compound	symmetry	system	theory	remark	result
(Ta<sub>x</sub>V<sub>1−x</sub>)<sub>2</sub>C (x = 0.738)	P-3m1	disordered solid solution	DFT (r2SCAN)	-	mixing energy 40.5 meV atom⁻¹; regular-solution interaction parameter 0.314 eV per shared site; density ρ 12.92 g cm⁻³; (V − V<sub>Vegard</sub>)/V<sub>Vegard</sub> 1.1 %
CdGeAs1.25P0.75	I-42d	random alloy	r2SCAN+rVV10	-	mixing energy 4.1 meV atom⁻¹; regular-solution interaction parameter 0.035 eV per shared site; density ρ 5.25 g cm⁻³; (V − V<sub>Vegard</sub>)/V<sub>Vegard</sub> -0.1 %
Hf<sub>x</sub>Ti<sub>1−x</sub>S<sub>3</sub> (x = 0.633)	P2<sub>1</sub>/m	disordered solid solution	r2SCAN+rVV10	-	mixing energy 6.2 meV atom⁻¹; regular-solution interaction parameter 0.108 eV per shared site; density ρ 4.75 g cm⁻³; (V − V<sub>Vegard</sub>)/V<sub>Vegard</sub> 0.4 %
Cu2VAsO7	C2/c	random alloy	DFT (r2SCAN)	-	mixing energy -1.3 meV atom⁻¹; regular-solution interaction parameter -0.028 eV per shared site; total spin moment per atom 0.00 μ_B/atom; density ρ 4.24 g cm⁻³; (V − V<sub>Vegard</sub>)/V<sub>Vegard</sub> 0.4 %
La0.625Y0.375VO4	I41/amd	random alloy	DFT (r2SCAN)	-	mixing energy 10.1 meV atom⁻¹; regular-solution interaction parameter 0.258 eV per shared site; density ρ 4.49 g cm⁻³; (V − V<sub>Vegard</sub>)/V<sub>Vegard</sub> 0.1 %
Nb<sub>x</sub>Y<sub>1−x</sub>B<sub>2</sub> (x = 0.75)	P6/mmm	disordered solid solution	DFT (r2SCAN)	-	mixing energy -18.5 meV atom⁻¹; regular-solution interaction parameter -0.296 eV per shared site; density ρ 6.41 g cm⁻³; (V − V<sub>Vegard</sub>)/V<sub>Vegard</sub> -1.1 %
Co2Mn0.5Hf0.5Sn	Fm-3m	random alloy	DFT (r2SCAN)	-	mixing energy 22.1 meV atom⁻¹; regular-solution interaction parameter 0.353 eV per shared site; total spin moment per atom 0.88 μ_B/atom; density ρ 10.35 g cm⁻³; (V − V<sub>Vegard</sub>)/V<sub>Vegard</sub> 0.6 %
Ga0.491Al0.509As	F-43m	random alloy	DFT (r2SCAN)	-	mixing energy 3.3 meV atom⁻¹; regular-solution interaction parameter 0.026 eV per shared site; density ρ 4.47 g cm⁻³; (V − V<sub>Vegard</sub>)/V<sub>Vegard</sub> 0.0 %
Mn<sub>x</sub>Co<sub>1−x</sub>B (x = 0.25)	Pnma	disordered solid solution	DFT (r2SCAN)	-	mixing energy 43.5 meV atom⁻¹; regular-solution interaction parameter 0.464 eV per shared site; total spin moment per atom 0.31 μ_B/atom; density ρ 7.31 g cm⁻³; (V − V<sub>Vegard</sub>)/V<sub>Vegard</sub> 0.8 %
La<sub>x</sub>Sr<sub>1−x</sub>Rh<sub>2</sub>Ge<sub>2</sub> (x = 0.5)	I4/mmm	disordered solid solution	DFT (r2SCAN)	-	mixing energy 2.9 meV atom⁻¹; regular-solution interaction parameter 0.059 eV per shared site; density ρ 8.18 g cm⁻³; (V − V<sub>Vegard</sub>)/V<sub>Vegard</sub> -0.2 %
Ba<sub>4</sub>Nb<sub>1.75</sub>Ta<sub>0.25</sub>O<sub>9</sub>	P6<sub>3</sub>/m	disordered solid solution	DFT (r2SCAN)	-	mixing energy -0.1 meV atom⁻¹; regular-solution interaction parameter -0.007 eV per shared site; density ρ 5.63 g cm⁻³; (V − V<sub>Vegard</sub>)/V<sub>Vegard</sub> 0.0 %
Ni<sub>x</sub>Ru<sub>1−x</sub>Al (x = 0.733)	Pm-3m	disordered solid solution	DFT (r2SCAN)	-	mixing energy -19.1 meV atom⁻¹; regular-solution interaction parameter -0.195 eV per shared site; density ρ 6.61 g cm⁻³; (V − V<sub>Vegard</sub>)/V<sub>Vegard</sub> 0.4 %
Zn<sub>x</sub>Mg<sub>1−x</sub>Al<sub>2</sub>O<sub>4</sub> (x = 0.625)	Fd-3m	disordered solid solution	DFT (r2SCAN)	-	mixing energy -0.7 meV atom⁻¹; regular-solution interaction parameter -0.022 eV per shared site; density ρ 4.23 g cm⁻³; (V − V<sub>Vegard</sub>)/V<sub>Vegard</sub> 0.0 %
CuIn<sub>x</sub>Ga<sub>1−x</sub>Se<sub>2</sub> (x = 0.5)	I-42d	disordered solid solution	DFT (r2SCAN)	-	mixing energy 5.2 meV atom⁻¹; regular-solution interaction parameter 0.083 eV per shared site; density ρ 5.62 g cm⁻³; (V − V<sub>Vegard</sub>)/V<sub>Vegard</sub> 0.0 %
(Bi<sub>x</sub>Ru<sub>1−x</sub>)<sub>2</sub>Te<sub>3</sub> (x = 0.9585)	R-3m	disordered solid solution	r2SCAN+rVV10	-	mixing energy 10.5 meV atom⁻¹; regular-solution interaction parameter 0.656 eV per shared site; total spin moment per atom 0.02 μ_B/atom; density ρ 7.61 g cm⁻³; (V − V<sub>Vegard</sub>)/V<sub>Vegard</sub> 0.3 %
Ni<sub>1−x</sub>Co<sub>x</sub> (x = 0.254)	Fm-3m	disordered solid solution	DFT (r2SCAN)	-	mixing energy 1.2 meV atom⁻¹; regular-solution interaction parameter 0.006 eV per shared site; total spin moment per atom 1.01 μ_B/atom; density ρ 9.24 g cm⁻³; (V − V<sub>Vegard</sub>)/V<sub>Vegard</sub> -0.4 %
AgIn(Te<sub>1−x</sub>Se<sub>x</sub>)<sub>2</sub> (x = 0.625)	I-42d	disordered solid solution	r2SCAN+rVV10	-	mixing energy 8.0 meV atom⁻¹; regular-solution interaction parameter 0.069 eV per shared site; density ρ 5.84 g cm⁻³; (V − V<sub>Vegard</sub>)/V<sub>Vegard</sub> -0.2 %
Al<sub>3</sub>BiC<sub>3</sub>	R-3m	disordered solid solution	DFT (r2SCAN)	The cell didn't keep the structure that is given, since its atoms moved up to 1.6 Å from their sites, so its values are those of a distorted form	mixing energy 99.4 meV atom⁻¹; regular-solution interaction parameter 0.928 eV per shared site; density ρ 5.50 g cm⁻³; (V − V<sub>Vegard</sub>)/V<sub>Vegard</sub> 2.8 %
(Gd<sub>x</sub>La<sub>1−x</sub>)<sub>2</sub>CuO<sub>4</sub> (x = 0.25)	I4/mmm	disordered solid solution	DFT (r2SCAN)	-	mixing energy 5.8 meV atom⁻¹; regular-solution interaction parameter 0.107 eV per shared site; total spin moment per atom 0.00 μ_B/atom; density ρ 7.04 g cm⁻³; (V − V<sub>Vegard</sub>)/V<sub>Vegard</sub> 0.1 %
(In<sub>x</sub>Sc<sub>1−x</sub>)<sub>2</sub>O<sub>3</sub> (x = 0.896)	Ia-3	disordered solid solution	DFT (r2SCAN)	-	mixing energy 8.9 meV atom⁻¹; regular-solution interaction parameter 0.238 eV per shared site; density ρ 6.73 g cm⁻³; (V − V<sub>Vegard</sub>)/V<sub>Vegard</sub> 0.1 %
V0.5Nb1.5O5	C2/c	random alloy	DFT (r2SCAN)	-	mixing energy 10.2 meV atom⁻¹; regular-solution interaction parameter 0.191 eV per shared site; density ρ 4.99 g cm⁻³; (V − V<sub>Vegard</sub>)/V<sub>Vegard</sub> 0.5 %
(Lu<sub>x</sub>Sc<sub>1−x</sub>)<sub>2</sub>Si<sub>2</sub>O<sub>7</sub> (x = 0.75)	C2/m	disordered solid solution	DFT (r2SCAN)	-	mixing energy 3.1 meV atom⁻¹; regular-solution interaction parameter 0.090 eV per shared site; density ρ 5.58 g cm⁻³; (V − V<sub>Vegard</sub>)/V<sub>Vegard</sub> -0.1 %
Hf<sub>x</sub>Sn<sub>1−x</sub>O<sub>2</sub> (x = 0.625)	Pbcn	disordered solid solution	DFT (r2SCAN)	-	mixing energy 25.9 meV atom⁻¹; regular-solution interaction parameter 0.331 eV per shared site; density ρ 8.59 g cm⁻³; (V − V<sub>Vegard</sub>)/V<sub>Vegard</sub> 3.6 %
In<sub>x</sub>B<sub>1−x</sub>N (x = 0.933)	P6<sub>3</sub>mc	disordered solid solution	DFT (r2SCAN)	-	mixing energy 85.8 meV atom⁻¹; regular-solution interaction parameter 2.756 eV per shared site; density ρ 6.81 g cm⁻³; (V − V<sub>Vegard</sub>)/V<sub>Vegard</sub> 0.9 %
(Ga<sub>x</sub>Y<sub>1−x</sub>)<sub>2</sub>Se<sub>3</sub> (x = 0.9375)	Cc	disordered solid solution	DFT (r2SCAN)	-	mixing energy 10.1 meV atom⁻¹; regular-solution interaction parameter 0.429 eV per shared site; density ρ 4.87 g cm⁻³; (V − V<sub>Vegard</sub>)/V<sub>Vegard</sub> -0.6 %
CaV0.375Zr0.625O3	Pnma	random alloy	r2SCAN+U	-	mixing energy 23.6 meV atom⁻¹; regular-solution interaction parameter 0.505 eV per shared site; density ρ 4.48 g cm⁻³; (V − V<sub>Vegard</sub>)/V<sub>Vegard</sub> 0.9 %
GeTe<sub>1−x</sub>Se<sub>x</sub> (x = 0.067)	R3m	disordered solid solution	r2SCAN+rVV10	-	mixing energy 2.7 meV atom⁻¹; regular-solution interaction parameter 0.087 eV per shared site; density ρ 6.07 g cm⁻³; (V − V<sub>Vegard</sub>)/V<sub>Vegard</sub> 0.2 %
Ge(Se<sub>1−x</sub>S<sub>x</sub>)<sub>2</sub> (x = 0.8905)	I-42d	disordered solid solution	r2SCAN+rVV10	-	mixing energy 2.4 meV atom⁻¹; regular-solution interaction parameter 0.037 eV per shared site; density ρ 3.43 g cm⁻³; (V − V<sub>Vegard</sub>)/V<sub>Vegard</sub> 0.3 %
Ga<sub>x</sub>Al<sub>1−x</sub>Sb (x = 0.111)	F-43m	disordered solid solution	r2SCAN+rVV10	-	mixing energy 1.4 meV atom⁻¹; regular-solution interaction parameter 0.029 eV per shared site; density ρ 4.38 g cm⁻³; (V − V<sub>Vegard</sub>)/V<sub>Vegard</sub> 0.0 %
Sc0.733Hf0.267Ru	Pm-3m	random alloy	DFT (r2SCAN)	-	mixing energy -29.0 meV atom⁻¹; regular-solution interaction parameter -0.296 eV per shared site; density ρ 9.19 g cm⁻³; (V − V<sub>Vegard</sub>)/V<sub>Vegard</sub> -0.1 %
W(Te<sub>1−x</sub>Se<sub>x</sub>)<sub>2</sub> (x = 0.8835)	P6<sub>3</sub>/mmc	disordered solid solution	r2SCAN+rVV10	-	mixing energy 8.3 meV atom⁻¹; regular-solution interaction parameter 0.121 eV per shared site; density ρ 9.15 g cm⁻³; (V − V<sub>Vegard</sub>)/V<sub>Vegard</sub> 0.7 %
Cu<sub>2</sub>ZrIn<sub>0.75</sub>Al<sub>0.25</sub>	Fm-3m	disordered solid solution	DFT (r2SCAN)	-	mixing energy 0.3 meV atom⁻¹; regular-solution interaction parameter 0.007 eV per shared site; density ρ 8.10 g cm⁻³; (V − V<sub>Vegard</sub>)/V<sub>Vegard</sub> 0.1 %